Calculated properties

formula; space group; case; method; result
Na3Fe5O9; C2/c; -; HSE06 hybrid DFT; calculated smallest direct band-gap energy Eg,dir 3.68 eV
Y3Ir3Al; Cmcm; (001) surface; learned potential, on a structure that it relaxed and DFT didn't; E_ads(H) from an ML potential on its own relaxed geometry without DFT relaxation -1.23 eV
Cd4ZnO5; R3m; interstitial Si; r2SCAN meta-GGA; "relaxation volume of one Si interstitial 8.4 Å^3; change in total cell magnetisation on addition of one silicon atom 0.00 μB"
Sr12Al14O33; I-4; nitrogen incorporated on the oxygen sublattice (NO); the study of a defect (r2SCAN, against HSE06's band edges); E_f(defect) at EF = (EV + EC)/2 for the most favorable chemical potentials 0.98 eV